Simulation summary

HSE predicts that an O vacancy near the interface of HfO2 on Ge(001) (0.4 Å into the amorphous HfO2 from interface 1, the upper (001) face of Ge against HfO2) (remark: one site in one model; one charge is only metastable; includes a wider rearrangement of the stack; the carrier is trapped on other atoms nearby; this method missed its lab check) has a (+1/0) charge transition level above the Ge VBM of -0.20 eV.

r²SCAN predicts that a Si vacancy near the interface of pseudomorphic Ge on Si(001) (4.8 Å into the Si from interface 1, at a site bonded to 4 Si) (remark: one site in one model; one charge is only metastable; the same calculation in HSE06 missed its lab check) has a (0/-1) charge transition level above the Ge VBM of -0.35 eV and a (-1/-2) charge transition level above the Ge VBM of -0.27 eV.

r²SCAN gives interstitial hydrogen near the interface between Al2O3 and Ge(001) (1.8 Å into the amorphous Al2O3 from interface 1, the upper (001) face of Ge against Al2O3, bonded to 1 O at charge +1, bonded to 1 O at charge -1) (remark: one site in one model; one charge is only metastable; the H stays a proton, with its electrons on the stack's own atoms; the same calculation in HSE06 missed its lab check) a (+1/-1) charge transition level above the Ge VBM of 0.34 eV.

HISS predicts that a Ge dangling bond back-bonded to three O atoms near the GeO2/Ge(111) interface (5.9 Å into the a-GeO2 from interface 2) (remark: one site in one model; the same calculation in HSE06 missed its lab check) has a (0/-1) charge transition level above the Ge VBM of 0.80 eV.